{"formula": "Rb3Ir2H9", "sg": "P63/mmc", "case": "193Ir Mössbauer spectrum", "xc": "r²SCAN", "iridium quadrupole splitting Δ [mm/s]": -3.30, "electric field gradient Vzz at Ir [×10²¹ V/m²]": -21.4, "asymmetry parameter of the electric field gradient at Ir": 0.00}
{"formula": "rhombohedral LaAlO3", "sg": "R-3c", "case": "F on O's site next to Si on Al's site", "xc": "HSE06", "Eb (energy released on pairing) for Fermi energy at the valence band edge [eV]": -0.25, "Eb (energy released on pairing) for Fermi energy at mid-gap [eV]": -0.25, "Eb (energy released on pairing) for Fermi energy at the conduction band edge [eV]": -0.25}
{"formula": "Ba₂ZnAsN", "sg": "P2₁/m", "xc": "HSE06+SOC", "electrical conductivity per relaxation time σ/τ of the undoped material in its most conductive direction at 600 K [×10¹⁸ per Ω m s]": 0.00011, "σ/τ (no doping, second principal direction, T = 600 K) [×10¹⁸ per Ω m s]": 2.9e-05, "smallest principal value of intrinsic σ/τ at 600 K [×10¹⁸ per Ω m s]": 1.2e-05}
{"formula": "Ag₂SnTe₂Se", "sg": "Cmc2₁", "xc": "GW (G0W0 from HSE06)", "calculated Eg (direct) [eV]": 0.77}